Computed values

Os on Ga's site in zinc-blende GaAs (space group F-43m) (charge 0, spin 1/2, about C3v symmetry, nucleus: Ga with 4 As at 2.45 Å, 8.09 Å from the atom with the most spin, mean of 3 alike) was studied in HSE (remark: sensitive to the k-mesh; the isotropic part lacks core polarization), where its isotropic hyperfine parameter a(⁶⁹Ga) equals 32.1 MHz and its anisotropic part (A∥ − a_iso)/2 of the ⁶⁹Ga hyperfine interaction equals 0.95 MHz.

The Fe_Ga-Si_Ga associate in wurtzite GaN (charge +1, spin 5/2, about C1 symmetry, nucleus: Ga with 4 N at 1.94 to 1.96 Å, 3.2 Å from the atom with the most spin) was studied in HSE (remark: the isotropic part lacks core polarization), where its isotropic hyperfine parameter a(⁶⁹Ga) equals 5.95 MHz and its anisotropic part (A∥ − a_iso)/2 of the ⁶⁹Ga hyperfine interaction equals 1.02 MHz.

The C_O-Si_Ga associate in β-Ga2O3 (charge 0, spin 1/2, on the Ga site with 4 O at a mean 1.84 Å and the O site with 3 Ga at a mean 1.87 Å, about C1 symmetry, nucleus: Ga with 3 O at 1.86 to 1.91 Å and 1 C at 1.89 Å, 1.89 Å from the atom with the most spin) was studied in r²SCAN on HSE06 geometries (remark: the isotropic part lacks core polarization; in a test radical the isotropic part was over 25% off the all-electron value), where its isotropic hyperfine parameter a(⁶⁹Ga) equals -188 MHz and its anisotropic part (A∥ − a_iso)/2 of the ⁶⁹Ga hyperfine interaction equals 5.93 MHz.

Within r²SCAN on HSE06 geometries, O on P's site next to Zn on Ga's site in zinc-blende GaP (space group F-43m) (charge -1, spin 1/2, about Cs symmetry, nucleus: Ga with 4 P at 2.35 to 2.37 Å, 3.92 Å from the atom with the most spin, mean of 2 alike) (remark: this charge is never the stable one; the isotropic part lacks core polarization; in a test radical the isotropic part was over 25% off the all-electron value) is found to have an isotropic hyperfine parameter a(⁶⁹Ga) of 146 MHz and an anisotropic part (A∥ − a_iso)/2 of the ⁶⁹Ga hyperfine interaction of 5.86 MHz.